Computed values

antimony trisulfide (Sb2S3), two-dimensional crystal, -1.6% uniaxial strain along a shortest lattice vector by r²SCAN → electron affinity 3.92 eV
zirconium nitride iodide (ZrNI), two-dimensional crystal, on the lattice of UNI by PBEsol+U → electron affinity 4.95 eV
WMo2S6, two-dimensional crystal, +4.5% biaxial strain in its plane by TASK → electron affinity 4.89 eV
GaB3N2P2, two-dimensional crystal, +1% uniaxial strain in its plane, at right angles to a shortest lattice vector by WC → electron affinity 3.48 eV
SnZnSe2, two-dimensional crystal, +3.6% biaxial strain in its plane by r²SCAN (remark: doubtful) → electron affinity 4.43 eV
NbSe2Cl2, sheet, -1% uniaxial strain in its plane, at right angles to a shortest lattice vector by LDA → electron affinity 4.34 eV
Mo2S2SeTe, two-dimensional crystal by MGGAC (remark: doubtful) → electron affinity 4.64 eV
AlOCl, sheet by BLYP → electron affinity 1.69 eV
HfZrTi2Se8, two-dimensional crystal, +1% uniaxial strain in its plane, at right angles to a shortest lattice vector by MS2 → electron affinity 5.32 eV
gallium(III) telluride (Ga2Te3), two-dimensional crystal by r²SCAN → electron affinity 4.36 eV
SnSeTe, two-dimensional crystal, +2% biaxial strain in its plane by SCAN → electron affinity 5.69 eV
Al2Si2P3Br3, two-dimensional crystal by GGA-PBEsol (remark: doubtful) → electron affinity 3.78 eV
SnGeSb4Se8, two-dimensional crystal by r²SCAN (remark: doubtful) → electron affinity 5.40 eV
Ga4TeSeS2, two-dimensional crystal, +1.5% uniaxial strain along a shortest lattice vector, other dimensions held by MS2 (remark: doubtful) → electron affinity 3.99 eV
BiTeCl, sheet by LDA (remark: doubtful) → electron affinity 4.29 eV
MgCl2, sheet, +1% biaxial strain in its plane by LDA → electron affinity 2.39 eV